LaSm2Nb3O12 (space group I41/amd), temperature: 1200 by PET-OMat corrected by r²SCAN -> thermal expansion anisotropy (α_max − α_min along the cell axes) from 300 K to 1200 K in MD with a DFT-corrected potential 13.4 ppm/°C, unsigned secant linear expansion coefficient α from 300 K to 1200 K 4.9 ppm/°C